DFT results

initially bare TiN(100), then modified (N replaced by 3 Cl: 1.4 per nm²), recoil ejection of Cl from the surface, kick along the outward normal to the Cl atom, which has 1 Cl-Ti bond to the surface and is outermost, 0.71 nm² cell at 0 K, one trajectory after a recoil of 4.37 eV / r2SCAN molecular dynamics (remark: the fragment may still share charge with the slab where its flight was stopped) / strongest attractive force pulling the chlorine atom back towards the surface 2.06 eV/Å / height of the Cl atom above its initial position when the force peaks 0.59 Å / emission angle with respect to the normal at the moment the chlorine escapes the surface 0 degrees / in-plane kinetic energy of Cl on leaving the surface 0.00 eV / Ek(slab) when the Cl gets clear of the surface 0.31 eV / maximum atomic displacement in the slab as the Cl atom clears the surface 0.20 Å
free-standing α-Al₂O₃(11-20) thin film (corundum, R-3c, 6 cation layers), indexed on a 4.8 × 4.8 × 13.0 Å cell, with 2 H2O taken up on each face per 36 Å² cell / r2SCAN+rVV10 (remark: not checked against measurements) / average bond length in cation layer 1 from the surface (averaged over both surfaces) 1.874 Å / average bond length in cation layer 2 from the surface (averaged over both surfaces) 1.896 Å / average bond length in cation layer 3 from the surface (averaged over both surfaces) 1.899 Å
bare Ru(0001), (cyclopentadienyl)trimethoxohafnium adsorbed on a full inhibitor layer of aniline (bound by aniline → C6H6N* + ½ H2; 1.9 per nm²), 1.57 nm² cell / transition-state theory on rev-vdW-DF2//r2SCAN+rVV10 (remark: not checked against measurements; with estimated vibrations) / 150 °C rate constant for desorption as the intact molecule, as log10(k/s⁻¹) 12.4
H₃O⁺-mediated Ge–O bond hydrolysis in GeCl(OH)₂–OGeH₃ (GeO₂ cluster model) in aqueous solution, 3 further explicit waters, etchant at 1 mol/L, associative path / r2SCAN-D4/SMD//B3LYP-D4 (remark: this method missed its lab check) / Gibbs energy of activation at 25 °C taken as the largest increase from the reactants or any preceding minimum 47.7 kJ/mol / log10(k_Eyring/s⁻¹) per bond at 25 °C with 1 mol/L etchant 4.4
Ge, B on a lattice site, charge -1, no free-carrier scattering, 1e20 defects/cm³ / PBEsol (partly with r2SCAN force constants) + T-matrix and Boltzmann transport (remark: the same calculation in r2SCAN missed its lab check on dopants that give free carriers; from a small supercell, whose images affect the defect strongly; the host's gap nearly or wholly closes in this functional) / κph at room temperature for a 20 nm phonon-boundary scattering length 6.10 W/m·K / κph at room temperature for a 100 nm phonon-boundary scattering length 12.1 W/m·K / κph at room temperature for a 1000 nm phonon-boundary scattering length 22.5 W/m·K
interstitial H near the interface of Si4O5N2 on Si(001), 2.5 Å into the Si from interface 2, bonded to 2 Si at charge +1, bonded to 1 Si at charge -1 / HISS (remark: one site in one model; shallow levels aren't counted; its depth differs with its charge) / thermodynamically stable charge state with the Fermi level at the Si valence band maximum 1 e / stable defect charge at the n-type limit of the Si gap (EF = E_CBM) -1 e
the reaction CH3CH2CH2* → CH3CHCH2* + H* on Ni/Si-terminated NiSi(010) (axes b < a < c) / RPBE//rev-vdW-DF2 / activation energy (Ea) relative to the adsorbed reactant state 1.29 eV
SiOCH, modeled as methylated amorphous SiO₂ with 2.8 Si-CH₃ and 1.4 OH per nm², tetrakis(dimethylamido)molybdenum adsorbed, 1.45 nm² cell / transition-state theory on ωB97M-V//r2SCAN+rVV10 (remark: not checked against measurements; one patch of a glass that a learned potential made; the slab may have a lower form) / activation energy of non-dissociative desorption at 250 °C (Arrhenius) 0.83 eV / 150 °C rate constant for desorption as the intact molecule, as log10(k/s⁻¹) 8.6 / 250 °C rate constant for desorption as the intact molecule, as log10(k/s⁻¹) 10.5 / 350 °C rate constant for desorption as the intact molecule, as log10(k/s⁻¹) 11.8 / 450 °C rate constant for desorption as the intact molecule, as log10(k/s⁻¹) 12.7
amorphous indium gallium zinc oxide with an atomic ratio of In:Ga:Zn = 5:1:6, O atom (bonded to 2 In and 2 Zn; 3.92 Å from the defect) at interstitial H (charge -1; as H on metal; nearest metals Zn at 1.7 Å, Zn at 1.7 Å, Zn at 1.8 Å, In at 2.9 Å and Zn at 3.3 Å) / r2SCAN (remark: not checked against measurements; a learned potential made the glass; usually not the lowest form at this charge; includes a lasting rearrangement of the glass; without the cell's charged background, about 0.2 eV higher per unit of positive charge; with the core hole its sign may differ) / ΔEB(O 1s, initial state) with respect to the pristine-film O average -0.29 eV / ΔEB(O 1s, initial state) with respect to the same site in the defect-free cell -0.10 eV
reduced-density amorphous InGaZnO₄ (ρ = 5.53 g cm⁻³), O atom (neighbours Ga at 1.83 Å (which has 4 O), Ga at 1.87 Å (3 O), Zn at 1.90 Å (4 O); 3.48 Å from the defect) at an O vacancy (charge 0; the missing O was bonded to 3 In and 1 Ga; nearest metals In at 1.5 Å, Ga at 1.8 Å, In at 2.6 Å, In at 2.7 Å and Ga at 3.2 Å) / HSE06 on r2SCAN geometries (remark: such values missed their lab check; a learned potential made the glass; includes a lasting rearrangement of the glass) / electric quadrupole coupling constant C_Q of the O-17 nucleus 5.84 MHz / asymmetry parameter η of the electric field gradient tensor 0.54
GaN, F incorporated on the N sublattice, charge +2, C3v symmetry, atom: the defect's F, with 4 Ga as neighbours / HSE06 at r2SCAN's lattice / Einstein frequency along the stiffest axis (all other atoms fixed, 72-site supercell, single k-point) 229 cm-1
single Al atom on free-standing monolayer 1H-WS₂ with one S of the top layer substituted by O / HSE06+rVV10 on r2SCAN+rVV10 geometries (remark: not checked against measurements) / out-of-plane diffusion barrier across the sheet from the top side, from the landing site 4.80 eV / permeation barrier through the sheet from the lower side, relative to the adsorption site where the atom lands 4.12 eV